Computed values

We ran TM on CoAl (R-3m) and found that its cell volume per atom is 11.2 A^3/atom.
When Cs4Br2IClF4 (Amm2) is calculated with GGA-PBEsol, the S-wave velocity of the polycrystalline material is 1.249 km s⁻¹ and the Debye temperature (elastic) is 133.6 K.
When TiCo4Ga (F-43m) is calculated with GGA-PBEsol, the magnetization M is 0.30 Bohr magnetons per atom.
When Na4Pt2S2TeSe (Cm) is calculated with PET-OMAD-S (machine-learned potential) (remark: without LO-TO splitting), the top zone-centre optical mode is 317 cm^-1.